DFT results

Calculations on one CO2 molecule in amorphous phase of Si$_{4}$O$_{5}$N$_{2}$ (single-cell bottleneck in a ring containing 8 silicon, 4 nitrogen and 4 oxygen atoms, center-to-nearest-atom distance 1.93 Å in the pristine glass, closest approach 2.29 Å between C and O) with r2SCAN+rVV10 (remark: a learned potential made the glass; for the intact gas, which may also react with the glass) yield a jump length across the barrier of 3.4 Å, a max net atomic shift over the hop (glass atoms only) of 0.6 Å, a diffusion barrier of that individual hop from its less stable site, with coarser settings of 0.69 eV and a single-hop migration barrier from the deeper site (coarser settings) of 2.08 eV.
With CCSD(T)//ωB97X-D3(BJ), we obtain for dissociative electron attachment to gas-phase PbOF yielding PbO⁻ + F (remark: not checked against measurements) a thermochemical threshold at 0 K of 1.85 eV.
With r2SCAN+rVV10, we obtain for InCl3 adsorbed on bare NiAl(110) (coverage 1.08 per nm², intact) (remark: this method missed its lab check; counts from the monomer, though the vapour can be largely dimers) an E$_{slab}$+ads − E$_{slab}$ − E$_{ads}$,free of -2.58 eV.
Calculations on the reaction O-H* + Hf(MeCp)2Me(OMe) → O-Hf(MeCp)2Me* + MeOH (Hf(MeCp)2Me(OMe) = methoxo(methyl)bis(methylcyclopentadienyl)hafnium) at a full inhibitor layer of acetic acid (bound by AcOH + OH* → C2H3O2* + H2O; 6.7 per nm²), less one molecule per cell, on amorphous HfO$_{2}$ with 6.7 OH/nm² (1.19 nm² slab cell, gas phase at 10 Pa) with transition-state theory on rev-vdW-DF2//r2SCAN+rVV10 (remark: not checked against measurements; a surface atom is drawn up, over an unknown barrier; an unconfirmed saddle; one patch of a glass that a learned potential made; with estimated vibrations) yield an Arrhenius activation energy for reaction from the adsorbed state (250 °C) of 1.52 eV, a base-10 logarithm of the unimolecular rate constant from the adsorbed state in s⁻¹ at 250 °C of -3.9, a log10(k$_{rev}$/s⁻¹) at 250 °C of 7.7 and a lg of the reactive collision probability at the surface at 250 °C of -17.0.
Calculations on interstitial H in amorphous Ga-Zn oxide (Ga:Zn = 5:1) (174-atom sample no. 5, Fermi level at the conduction band minimum, against ½H2) with r²SCAN (remark: a learned potential made the glass; not checked against measurements) yield a formation energy E^f[X^q] of the lowest-energy site, q = +1 of -0.40 eV, a formation energy at the energetically preferred site for net charge -1, taking only the hydride form for the -1 state of 0.25 eV and a formation energy of a hydroxyl with two nearby trapped electrons at the most stable site in charge state -1 of 0.09 eV.
Calculations on antipolar orthorhombic (Pbca) ZrO2 with Mg on 6.25% of the cation sites and compensating vacancies on 3.12% of the O sites (stress-free, one quasi-random Zr30Mg2O62 cell) with HSE06 on r2SCAN+rVV10 geometries (remark: not checked against measurements) yield a calculated E$_{gap}$ (counting any defect levels) of 5.26 eV.
Calculations on substitutional Ir on the W site in amorphous W$_{2}$N (averaged over sites) with RPBE on r2SCAN geometries (remark: not checked against measurements; a learned potential made the glass) yield an E$_{sub}$ with μ_Ir and μ_W set to the bulk elements of -0.53 eV.
With r²SCAN, we obtain for monoclinic HfO$_{2}$, space group P21/c, doped with scandium (6.25% of cation sites) and containing 1.56% compensating oxygen vacancies (fully relaxed Hf$_{30}$Sc$_{2}$O$_{63}$ supercell, one special quasi-random structure) (remark: not checked against measurements) a pseudocubic short-axis length of 5.121 Å, an intermediate pseudocubic lattice parameter of 5.175 Å and a longest pseudocubic lattice parameter of 5.292 Å.
With DD-PBE0 on HSE06 geometries, we obtain for a defect pair of a Si-site vacancy and P at the Si position in alpha-quartz silica (charge 0, spin 1/2, about C1 symmetry, nucleus: P with 4 O at 1.45 to 1.58 Å, part of the defect, 3.87 Å from the atom with the most spin) a spin-up minus spin-down electron count in the atom's Voronoi cell of 0.000 electrons.
With ωB97M-V/SMD//B3LYP-D4, we obtain for aqueous-phase Si(OH)F$_{2}$-NHSiH$_{3}$ (dash indicates the target bond, before onset of attack) a Wiberg bond index of the Si–N bond to the leaving group of 0.83, an IAO partial charge of the central Si of 2.03 e, an IAO partial charge of the leaving nitrogen atom of -1.22 e, a highest occupied molecular orbital (HOMO) energy of -10.361 eV and a LUMO energy level (E$_{LUMO}$, potentially a diffuse state) of 0.695 eV.
Calculations on the reaction MoCl5 → MoCl4* + Cl* at a full inhibitor layer of 1,2,4-triazole (bound by triazole → C2H3N3*; 2.7 per nm²) on bare W(110) (1.48 nm² cell, gas at 10 Pa) with transition-state theory on r2SCAN+rVV10 (remark: not checked against measurements; an unconfirmed saddle; the inhibitors move aside, over an unknown barrier; with estimated vibrations) yield a lg(r$_{net}$ / s⁻¹) per site, competing pathways excluded, T = 250 °C of 4.1, a lg(r$_{net}$ / s⁻¹) per site, competing pathways excluded, T = 400 °C of 4.1 and a lg(r$_{net}$ / s⁻¹) per site, competing pathways excluded, T = 550 °C of 4.0.
With r2SCAN-D4/SMD//B3LYP-D4, we obtain for the aqueous Si(OH)$_{3}$-OGe(OH)$_{3}$ + HF reaction (Si–O cleavage, SiGe oxide cluster model) (associative attack at 1 molar etchant, with 3 more water molecules included explicitly) (remark: this method missed its lab check) a G$_{rel}$ of the reactant complex (RC) at 25 °C, with the infinitely separated reactants set to zero of 3.5 kJ mol⁻¹, a G$_{rel}$ of the Si–F bond-forming, H-transfer transition state TS1 (25 °C, zero at separated reactants) of 41.4 kJ mol⁻¹, a Gibbs free energy of the first intermediate (adduct) relative to the separated reactants at 25 °C of 21.1 kJ mol⁻¹, a TS2 free energy referenced to the free reactants (H-transfer step, T = 25 °C) of 20.4 kJ mol⁻¹, a ΔG of the second intermediate vs. separated reactants (adduct, 25 °C) of 18.7 kJ mol⁻¹ and a ΔG(TS3, Si–O cleavage) vs. separated reactants at 25 °C of 23.0 kJ mol⁻¹.
Calculations on a 6-layer WSe$_{2}$ slab with the stacking sequence AbA BcB CaC AbA BcB CaC (sites labeled bottom to top, uppercase for anions and lowercase for cations) with rev-vdW-DF2 with spin-orbit coupling (remark: not checked against measurements) yield a layer-projected weight of the valence band maximum (VBM) on layer 6 from the bottom of 99 %, a vacuum-aligned CBM at fractional position 0.56 along Γ→K (top-side vacuum reference) of -4.302 eV, a contribution of layer 1 from the bottom to the conduction band minimum of 27 %, a contribution of layer 2 from the bottom to the conduction band minimum of 38 %, a contribution of layer 3 from the bottom to the conduction band minimum of 24 % and a contribution of layer 4 from the bottom to the conduction band minimum of 9 %.
Calculations on the reaction O-H* + HfCl4 → O-HfCl3* + HCl (first ligand exchange) on amorphous InGaZnO$_{4}$ with 6.9 OH/nm² (1.16 nm² simulation cell) with r2SCAN+rVV10 (remark: one patch of a glass that a learned potential made) yield a Bader charge of reacting O (TS) of -1.27 e, a Bader charge of reacting H (TS) of 0.50 e, a Bader charge of reacting Hf (TS) of 2.56 e and a Bader charge of reacting Cl (TS) of -0.60 e.
With G0W0@r2SCAN + r2SCAN+rVV10 relaxation energies, we obtain for Ti on Mo's site in 2H-MoTe2 (P63/mmc) (remark: less sure for a partly filled d or f shell; not converged with the cell's size; not checked against measurements) a transition level ε(−/2−) measured from the VBM of 0.65 eV.
Calculations on gaseous Sn(SiH3)3 (name: tris(silyl)tin) with ωB97M-V without VV10//ωB97X-D3(BJ) yield a permanent electric dipole moment of 0.14 D.
Calculations on wurtzite AlN with La on 33.3% of the cation sites (stress-free, one quasi-random Al32La16N48 cell, single domain) with r2SCAN+rVV10 (remark: not checked against measurements) yield a piezoelectric tensor element e33 of 1.15 C/m2, a piezoelectric tensor element e31 of -0.80 C/m2, a piezoelectric tensor element e15 of -0.81 C/m2 and an effective e$_{31}$ of a clamped film of -1.29 C/m2.
Calculations on the gas-phase reaction H2O + cyclo[OSiH2OSiH2] → HOSiH2OSiH2OH (second reactant: a molecular model of a siloxane ring of two Si; surface modeled: silica) with ωB97M-V//ωB97X-D3(BJ) (remark: not checked against measurements) yield an activation enthalpy ΔH‡ at 298 K for the singlet pathway from isolated reactants of 42.5 kJ mol⁻¹.
Calculations on the gas-phase fragmentation reaction [Mo(CO)$_{2}$]⁺ → [CO]⁺ + Mo(CO) with ωB97M-V//ωB97X-D3(BJ) (remark: not checked against measurements) yield a fragmentation energy at 0 K of 9.19 eV.
Calculations on interstitial H in amorphous In-Ga-Zn oxide (In:Ga:Zn = 2:1:3) (mean over samples) with HISS + transition-state theory with r2SCAN prefactors (remark: a learned potential made the glass; the activation energy is too high, to judge by measurements) yield an activation energy for defect diffusion (charge +1, 100–400 °C) of 1.39 eV.
Calculations on an O atom (bonded to 4 In; 2.80 Å from the defect) at interstitial H (charge -1; as H on metal; nearest metals In at 1.8 Å, In at 2.2 Å, Ga at 2.6 Å, In at 2.8 Å and In at 3.4 Å) in amorphous In-Ga-Zn oxide (In:Ga:Zn = 3:1:1) with LAK on r2SCAN geometries (remark: such values missed their lab check; a learned potential made the glass; usually not the lowest form at this charge; includes a lasting rearrangement of the glass) yield an oxygen-17 quadrupolar coupling C_Q of -2.71 MHz.
With scalar-relativistic r2SCAN, we obtain for the isolated neutral Fe–Zr diatomic system (interaction energy as a fraction of the bare internuclear repulsion, lowest state identified) (remark: not checked against measurements; r2SCAN's free Zr atom has a configuration that isn't the lowest in CCSD(T)) a screening function χ at an internuclear separation of 0.9 Å of 0.00980, a screening function χ at an internuclear separation of 1 Å of 0.00625, a screening function χ at an internuclear separation of 1.1 Å of 0.00392, a screening function χ at an internuclear separation of 1.2 Å of 0.00235, a screening function χ at an internuclear separation of 1.3 Å of 0.00129 and a screening function χ at an internuclear separation of 1.4 Å of 0.000582.
Calculations on gallium interstitial in amorphous Si$_{3}$N$_{4}$ (defect charge +3, E$_{F}$ at mid-gap, mean over cells (lowest-energy site in each)) with r2SCAN+rVV10 on r2SCAN geometries (remark: not checked against measurements; a learned potential made the glass; the guest binds to a flaw of the glass in some cells) yield an incorporation energy with respect to bulk Ga of 2.93 eV and an insertion energy relative to an isolated Ga atom of -0.10 eV.
Calculations on the gas-phase reaction Al(CH3)3 + Si(NH2)(OSiH3)3 → Al(CH3)2(NH2) + Si(CH3)(OSiH3)3 (second reactant: a molecular model of an amino group on oxide; surface modeled: silicon oxynitride) with ωB97M-V//ωB97X-D3(BJ) (remark: not checked against measurements) yield a ΔH of reaction at 298 K of -40.3 kJ mol⁻¹, a Gibbs free energy of reaction at 100 °C and 1 bar of -31.8 kJ mol⁻¹, a Gibbs free energy of reaction at 200 °C and 1 bar of -30.3 kJ mol⁻¹, a Gibbs free energy of reaction at 300 °C and 1 bar of -28.9 kJ mol⁻¹ and a Gibbs free energy of reaction at 400 °C and 1 bar of -27.6 kJ mol⁻¹.
With dielectric-dependent range-separated hybrid r2SCAN, we obtain for Mg substituting for Sn in free-standing monolayer 1T-SnS$_{2}$ (remark: such values missed their lab check) a transition level ε(0/2−) measured from the VBM of 2.28 eV, a transition level ε(0/2−) measured down from the CBM of 1.30 eV and a CTL (0/-2) w.r.t. vacuum of -5.74 eV.
With ωB97M-V/SMD//B3LYP-D4, we obtain for the aqueous cleavage of the B-O bond of B(OH)2-OSi(OH)3 (a cluster model of borosilicate glass) by water (helped by acetic acid) (3 further explicit waters, etchant at 1 mol/L, associative path) (remark: this method missed its lab check) an electronic energy of the post-reaction complex with respect to the separated reactants of -63.3 kJ mol⁻¹.
Calculations on monoclinic (P21/c) ZrO2 with La on 12.5% of the cation sites and compensating vacancies on 3.12% of the O sites (stress-free, one quasi-random Zr28La4O62 cell) with PBEsol yield a mean strain-clamped static permittivity, electronic plus ionic of 21.8, a smallest principal value of ε$_{r}$^S (static) of 18.8, a middle eigenvalue of the static dielectric tensor at fixed strain of 22.4 and a largest eigenvalue of the static dielectric tensor at fixed strain of 24.3.
Calculations on a defect pair of an O interstitial and Si at the Y position in cubic yttria (defect charge +1, Y site with CN = 6, host d(Y–O) = 2.25–2.33 Å) with r²SCAN (remark: such values missed their lab check) yield an initial-state chemical shift of the oxygen 1s binding energy for one atom 3.1 Å from the centre of the defect, referenced to the perfect lattice of -0.20 eV, an initial-state chemical shift of the oxygen 1s binding energy for one atom 3.7 Å from the centre of the defect, referenced to the perfect lattice of 0.28 eV, an initial-state chemical shift of the oxygen 1s binding energy for one atom 3.8 Å from the centre of the defect, referenced to the perfect lattice of 0.20 eV and an initial-state chemical shift of the oxygen 1s binding energy for one atom 4.0 Å from the centre of the defect, referenced to the perfect lattice of 0.22 eV.
With r2SCAN+rVV10, we obtain for AlN (wurtzite), La content 8.33% of cation sites ((0001) thin film under +2% biaxial strain, one quasirandom Al$_{44}$La$_{4}$N$_{48}$ supercell, monodomain state) a clamped-ion e33 of -0.43 C/m2, an internal-strain part of the piezoelectric stress constant e33 of 2.35 C/m2 and a clamped-ion elastic stiffness constant c33 of 400 GPa.
Calculations on an O atom (bonded to 4 In; 3.75 Å from the defect) at an O vacancy (charge +2; the missing O was bonded to 4 In; nearest metals In at 2.3 Å, In at 2.4 Å, In at 2.4 Å, In at 2.8 Å and In at 3.4 Å) in amorphous mixed oxide of indium, gallium and zinc in the atomic proportions 10:1:1 with r²SCAN (remark: not checked against measurements; a learned potential made the glass; without the cell's charged background, about 0.2 eV higher per unit of positive charge; with the core hole its sign may differ) yield an initial-state O 1s core-level binding energy shift relative to the O average in the defect-free film of -0.28 eV and an initial-state O 1s core-level binding energy shift relative to the same atom in the defect-free structure of -0.24 eV.
Calculations on P at the Co position in cobalt disilicide (Fm-3m) with PBEsol (remark: not checked against measurements) yield a formation energy above that of the most favorable P site, at the Co-rich extreme where the formation energy of a native defect falls to zero of 0.88 eV, a formation energy above that of the most favorable P site, at the Si-rich extreme where the formation energy of a native defect falls to zero of 0.00 eV and a formation energy above that of the most favorable P site, for chemical potentials at the middle of their allowed range of 0.24 eV.
Calculations on the second saddle point along the path for aqueous-phase Si–N cleavage by OH⁻ in a Si(OH)$_{3}$–N(SiH$_{3}$)$_{2}$ cluster representing silicon nitride (3 further explicit waters, etchant at 1 mol/L, associative path; at this point: Si-N breaks and H transfer) with ωB97M-V/SMD//B3LYP-D4 yield a Wiberg bond index of the Si–N bond to the leaving group of 0.23, an IAO partial charge of the central Si of 1.88 e and an IAO partial charge of the leaving nitrogen atom of -1.37 e.